BaLaTe₂ (space group No. 160), substitutional Sr impurity at the Ba site (Sr_Ba), 1 of 7 replaced / GGA-PBEsol / DOS within ~0.4 eV of EF: 0.554 states/eV per atom
Hf₃ZrCN₃ (space group No. 221), neutral vacancy on the C sublattice (V_C), simulation box of 32 atoms / SG4 / DOS within ~0.4 eV of EF: 0.319 states/eV per atom
RuRhTe₄ (space group No. 14) / HSEsol / DOS within ~0.4 eV of EF: 0.456 states/eV per atom
Nb₂Cr₃C₂ (space group No. 12) / LDA / DOS within ~0.4 eV of EF: 0.661 states/eV per atom
Hf₃TiIn₂Al₂ (space group No. 107) / GGA-PBEsol / DOS within ~0.4 eV of EF: 0.693 states/eV per atom / polycrystalline shear modulus in the Voigt-Reuss-Hill approximation: 57.42 GPa / Young's modulus (Voigt–Reuss–Hill average): 147.2 GPa / frequency of the highest optical mode at Γ in the computed cell: 327.3 cm⁻¹ / mixing energy relative to Ti₂InAl and Hf₂InAl in the P4/mmm structure: 5.581 meV/atom / Poisson's ratio (Hill): 0.282
TaV₃Mo₄ (space group No. 47), substitutional W impurity at the vanadium site (W_V) (site 1 of 2), 1 of 12 replaced / r²SCAN / DOS within ~0.4 eV of EF: 0.754 states/eV per atom
Ge5Si5C2 (space group P1), As substituting for Si (site 5 of 5), 1 in 10 / HSE / DOS within ~0.4 eV of EF: 0.141 states/eV per atom
KLaFe2O6 (space group P4/mmm), neutral La-on-K antisite, 40-atom cell / GGA-PBEsol / DOS within ~0.4 eV of EF: 0.317 states/eV per atom / DOS spin polarization near EF: -42.66 % / largest on-site spin moment: 2.606 μ_B
gamma-TiAl (space group P4/mmm), Rh substituting for Ti, 12.5% Rh / r²SCAN / DOS within ~0.4 eV of EF: 0.825 states/eV per atom
Fe₅Ag₃PtNi (space group No. 25) / HISS / DOS within ~0.4 eV of EF: 0.308 states/eV per atom / DOS spin polarization near EF: -38.66 % / largest on-site spin moment: 3.384 μ_B
VCrIr₆ (space group No. 187), substitutional Fe impurity at the Ir site (Fe_Ir) (site 2 of 2), 1 of 18 replaced / r2SCAN+rVV10 / DOS within ~0.4 eV of EF: 0.603 states/eV per atom
Sc₆Al₂CN (space group No. 139), substitutional Co impurity at the Al site (Co_Al), 1 of 6 replaced / HSE / DOS within ~0.4 eV of EF: 0.262 states/eV per atom / DOS spin polarization near EF: -2.74 % / total magnetization of the cell: 1.966 μ_B / largest on-site spin moment: 2.159 μ_B
Ta₄Mo₂C₅ (space group No. 5) / r2SCAN+rVV10 / DOS within ~0.4 eV of EF: 0.372 states/eV per atom / mixing energy relative to Mo₆C₅ and Ta₆C₅ in the C2/m structure: -14.24 meV/atom
PdPtNi₂Si₄ (space group No. 6) / optB86b-vdW / DOS within ~0.4 eV of EF: 0.314 states/eV per atom
Sr₂AuGa₄Ge₃ (space group No. 115), substitutional Cd impurity at the Au site (Cd_Au), 1 of 4 replaced / HSEsol / DOS within ~0.4 eV of EF: 0.268 states/eV per atom
Cu₂GeTe₃ (space group No. 9), substitutional Bi impurity at the Ge site (Bi_Ge), 1 of 6 replaced / HSE / DOS within ~0.4 eV of EF: 0.182 states/eV per atom